| Crystal | System | Functional | Remark | Result |
|---|---|---|---|---|
| hydroxylated m-HfO2(-111) surface (OH coverage: 2.3 nm⁻² terminal, 2.3 nm⁻² bridging) | band of the rock of CH3 bonded to In (the lower in wavenumber of 2 such; 2 modes per cell) at the reacting site after the step O-H* + InMe3 → O-InMe2* + CH4, 1.3 nm² cell | PBEsol | such values missed their lab check in r2SCAN+rVV10; another conformer than in r2SCAN+rVV10; noisy force constants; the product may have lower forms | harmonic vibrational frequency (intensity-weighted average) 659 cm-1 |
| (101) surface of α-cristobalite SiO2 with 4.9 Q³ silanols/nm² | band of the bend of OH bonded to Si (mixed with the Si-O stretch of OH bonded to Si; motion of the slab's own bonds; 2 modes per cell) at the reacting site before the step O-H* + HfI4 → O-HfI3* + HI, 1.6 nm² cell | r2SCAN+rVV10 | such values missed their lab check in r2SCAN+rVV10 | harmonic vibrational frequency (intensity-weighted average) 984 cm-1 |
| β-Si3N4(0001) with 6.0 NH2 and 6.0 NH per nm² | band of the twist of CH2 bonded to two C (mixed with the twist of CH2 bonded to C and Si; one mode per cell) at the reacting site after the step N-H* + Si(nPr)(OMe)3 → N-Si(nPr)(OMe)2* + MeOH, 1.5 nm² cell | rev-vdW-DF2 | such values missed their lab check in r2SCAN+rVV10; the product may have lower forms | harm. freq. 1287 cm-1 |
| amorphous InGaZnO4 with 6.9 OH per nm² | band of the bend of OH bonded to Si (one mode per cell) at the reacting site after the step O-Si(SiCl3)Cl2* + H2O → O-Si(SiCl3)Cl(OH)* + HCl (earlier: Si2Cl6 binds at O-H and loses Cl as HCl; SiCl3 = trichlorosilyl), 1.2 nm² cell | PBEsol | such values missed their lab check in r2SCAN+rVV10; one small patch, and a learned potential made the glass; another conformer than in r2SCAN+rVV10; the product may have lower forms | harm. freq. 1181 cm-1 |
| adsorbate-free Ir(111) | band of the skeletal bend at N bonded to two C and two Ir (mixed with the skeletal bend at Ir bonded to 9 Ir and N; antisymmetric Ir-N stretch of N bonded to two C and two Ir; the 2nd highest in wavenumber of 3 such; one mode per cell) at the reacting site after the step Hf(NMe2)4 → Hf(NMe2)3* + NMe2*, 1.0 nm² cell | r2SCAN+rVV10 | such values missed their lab check in r2SCAN+rVV10; the product may have lower forms | harm. freq. 427 cm-1; harmonic wavenumber after deuteration (H → D) 374 cm-1 |
| otherwise H-terminated Si(110) | band of the umbrella of GeH3 bonded to Si (mixed with the umbrella of GeH3 bonded to Ge; one mode per cell) at the reacting site after the step Ge2H6(g) → GeH3* + GeH3* (at two bonded surface atoms (bare Si and bare Ge)), 1.3 nm² cell | r2SCAN+rVV10 | the product may have lower forms | harm. freq. 792 cm-1; harmonic wavenumber after deuteration (H → D) 568 cm-1 |
| adsorbate-free Mo(110) | loss peak (mostly the C-H stretch of CH3 bonded to N; the lower in wavenumber of 2 such) in the infrared difference spectrum (after less before, reacting groups only, field normal to the surface, 20 cm-1 line width) of the step NMe2* → MeN=CH2* + H* (earlier: NMe2 is adsorbed alone), 1.1 nm² cell | r2SCAN+rVV10 | such values missed their lab check in r2SCAN+rVV10; the product may have lower forms | harm. freq. 2866 cm-1 |
| hydroxylated α-Al2O3(0001), with 15.3 bridging OH per nm² | band of the skeletal bend at CH bonded to two C (the 3rd highest in wavenumber of 4 such; one mode per cell) at the reacting site after the step O-H* + SiPh(OMe)3 → O-SiPh(OMe)2* + MeOH, 1.4 nm² cell | rev-vdW-DF2 | such values missed their lab check in r2SCAN+rVV10; the product may have lower forms | harm. freq. 612 cm-1 |